First-principles data

With r2SCAN+U+rVV10, we obtain for Co1 O8 Re2 [P3̄m1] a ⟨μ_spin(Co)⟩ including induced moments of 3 μB.
Calculations on Fe1 Li1 O14 P4 V1 [P1] with r2SCAN+U yield a ⟨μ_spin(Fe)⟩ including induced moments of 5 μB and a ⟨μ_spin(V)⟩ including induced moments of 1 μB.
Calculations on Li6Mn2O7 [P-1] with r2SCAN+U yield a ⟨μ_spin(Mn)⟩ including induced moments of 3 μB.
Calculations on CaCu3Fe2Sb2O12 [Pn-3] with r²SCAN yield a ⟨μ_spin(Cu)⟩ including induced moments of 0.90 μB and a ⟨μ_spin(Fe)⟩ including induced moments of 4.83 μB.